First-principles data

| formula | space group | functional | result |
|---|---|---|---|
| anti-rutile dititanium nitride | - | G₀W₀@r²SCAN | τe at 2 eV (G₀W₀) 5.5 fs; G₀W₀ IMFP for 2 eV electrons 1.3 nm; G₀W₀ IMFP for 5 eV electrons 0.2 nm; G0W0 quasiparticle lifetime of holes 2 eV below the Fermi level 3.6 fs; G0W0 hole inelastic mean free path at 2 eV 1.03 nm |
| N3 Sc2 Zr1 | Immm | r2SCAN | density ρ 5.33 g/cc; E_compound − E_competing phases -1 meV per atom; cohesive energy 6.83 eV atom⁻¹; N(EF) 0.19 per eV per atom |
| Hf5Sn2 | Cmcm | r2SCAN | density ρ 11.96 g/cc; E_compound − E_competing phases 39 meV per atom; cohesive energy 5.77 eV atom⁻¹; N(EF) 0.55 per eV per atom |
| Sb3 Sc4 | I-43d | r²SCAN+rVV10 | B0 78 GPa |